DFT results

- orthorhombic Cs2GeTe4 [Pnma]: r2SCAN elastic shear modulus 9 GPa, modulus of elasticity 21 GPa
- rhombohedral BFO (BiFeO3) [R-3]: r2SCAN+U elastic shear modulus 25 GPa, modulus of elasticity 60 GPa
- cubic zirconium titanium nitride (ZrTi2N4) [Fd-3m]: r2SCAN elastic shear modulus 79 GPa, modulus of elasticity 214 GPa
- orthorhombic potassium plumbate (K2PbO3) [Cmc2_1]: r2SCAN elastic shear modulus 19 GPa, modulus of elasticity 50 GPa
- tetragonal barium lanthanum telluride (BaLa5Te8) [I-4]: r2SCAN+rVV10 elastic shear modulus 26 GPa, modulus of elasticity 67 GPa
- V2Os3Al [P4/mmm]: r2SCAN elastic shear modulus 158 GPa, modulus of elasticity 401 GPa
- cubic magnesium rhodium arsenide (Mg3Rh4As) [Im-3m]: r2SCAN elastic shear modulus 83 GPa, modulus of elasticity 211 GPa
- aurostibite (gold diantimonide): r2SCAN+rVV10 elastic shear modulus 31 GPa, modulus of elasticity 83 GPa
- cubic magnesium nickel oxide (Mg6NiO8) [Fm-3m]: r2SCAN+U elastic shear modulus 116 GPa, modulus of elasticity 279 GPa
- triclinic NiHg8Ag16Si7O32 [P1]: r2SCAN elastic shear modulus 17 GPa, modulus of elasticity 48 GPa
- orthorhombic molybdenum boride (Mo3B4) [Immm]: r2SCAN elastic shear modulus 192 GPa, modulus of elasticity 480 GPa
- Y3PdSi3 [C2/m]: r2SCAN elastic shear modulus 66 GPa, modulus of elasticity 162 GPa